{"compound": "Co₂Rh₃", "space_group": "#166", "method": "DFT (r2SCAN)", "formation energy [eV per atom]": 0.0}
{"compound": "AgNiPd₂O₆", "space_group": "#65", "system": "(021) surface plane", "method": "DFT (r2SCAN)", "work function [eV]": 5.9}
{"compound": "SiAs₄S₈", "space_group": "#216", "method": "r²SCAN+rVV10", "density [g/cm³]": 3.42, "energy above competing phases [meV/atom]": 80, "cohesive energy [eV/atom]": 3.43}
{"compound": "Ba₂Zr₃WF₂₀", "space_group": "#1", "method": "DFT (r2SCAN)", "theoretical band gap [eV]": 2.1}
{"compound": "FeMoO₄", "space_group": "#13", "method": "r²SCAN+U", "magnetic moment [μB per atom]": 0.0}
{"compound": "Ho₈Cr₇TaO₃₂", "space_group": "#121", "method": "r²SCAN+U", "bulk modulus [GPa]": 145}
{"compound": "In₂SeS₂", "space_group": "#109", "method": "QSGW with the vertex", "band gap by QSGW with the vertex [eV]": 3.40, "least direct gap by QSGW with the vertex [eV]": 3.40}
{"compound": "MgCd4Te5", "space_group": "I-4m2", "method": "hybrid DFT (HSE06)", "theoretical least direct gap [eV]": 1.86, "theoretical band gap with spin-orbit coupling [eV]": 1.56}
{"compound": "AgScSe₂", "space_group": "#164", "observed": "AgScSe2 (orthorhombic, AgErSe2 type, P212121): density = 5.33 g/cm³ (X-ray density)", "method": "r²SCAN+rVV10", "density [g/cm³]": 6.02, "energy above competing phases [meV/atom]": -4, "cohesive energy [eV/atom]": 4.48}
{"compound": "Ac6OsO12", "space_group": "R-3", "method": "DFT (r2SCAN)", "density [g/cm³]": 8.66, "energy above competing phases [meV/atom]": 12, "cohesive energy [eV/atom]": 6.47}
{"compound": "InSnCl₃", "space_group": "#148", "method": "rev-vdW-DF2", "magnetic moment [μB per atom]": 0.0}
{"compound": "CuGa₅Te₈", "space_group": "#5", "method": "r²SCAN+rVV10", "shear modulus [GPa]": 23, "Young's modulus [GPa]": 58}